{"formula": "TaMoSe4", "sg": "P-6m2", "case": "neutral Mo vacancy, 24-atom cell", "xc": "GGA-PBE", "density of states within about 0.4 eV of the Fermi energy [states/eV per atom]": 0.703}
{"formula": "Be12Ti", "sg": "I4/mmm", "xc": "r²SCAN", "density of states within about 0.4 eV of the Fermi energy [states/eV per atom]": 0.205}
{"formula": "orthorhombic MgSiN2", "case": "O substitutional on N (O_N) (site 1 of 2), doped with 12.5% oxygen", "xc": "GGA-PBE", "a-axis length [Å]": 5.526, "b lattice parameter [Å]": 6.473, "c [Å]": 5.027, "average nearest-neighbor distance at the 2-coordinate dopant site [Å]": 1.828, "per-atom volume change ΔV/V0 [%]": 3.516}
{"formula": "ZrSi2", "sg": "Cmcm", "case": "(001) surface, 7.3 Å film", "xc": "r²SCAN+rVV10", "remark": "doubtful: it includes the strain energy of another functional's geometry", "surface energy σ [J/m2]": 1.78}